At the r2SCAN meta-GGA level, interstitial phosphorus (P_i) diffusion in wurtzite gallium(III) nitride (path: the lowest for long-range travel within one plane, charge +3) (remark: a rival form or path lies close; it may have changed its form; not checked against measurements) shows a migration barrier at a hydrostatic volume change of +1.5% of 1.031 eV, a migration barrier at -2% biaxial strain in the (001) plane of 1.626 eV, a migration barrier at -1% strain under uniaxial stress along [100] in the most favourable orientation of 1.117 eV and a migration barrier at +1% strain under uniaxial stress along [100] in the most favourable orientation of 0.947 eV.